formula  space group  case  method  remark  result
Ba5O8SrZr  Immm, no. 71  -  r²SCAN  -  G_VRH 43.44 GPa; E_VRH 110.7 GPa; mixing enthalpy with respect to Fm-3m Sr6ZrO8 and Fm-3m Ba6ZrO8 11.60 meV atom⁻¹; VRH Poisson's ratio 0.274; polycrystalline longitudinal elastic wave velocity vl 5.073 km s⁻¹; transverse elastic wave velocity in the polycrystal 2.831 km s⁻¹
Co3Fe  I4/mmm, no. 139  neutral O interstitial, simulation box of 32 atoms  BEEF-vdW  -  density of states within about 0.4 eV of the Fermi energy 1.030 states/eV per atom; spin polarization around the Fermi energy -47.47 %; maximum local spin moment 2.595 μB
Co3IrNb2  P63/mmc, no. 194  (10-10)-oriented surface, 4.1 Å slab  DFT-LDA  doubtful: it includes the strain energy of another functional's geometry  surface formation energy 3.2 J m-2
La5Pb3S  P63/mcm, no. 193  -  r²SCAN  -  unit cell dimension a 9.667 angstrom; unit-cell edge length c 7.156 angstrom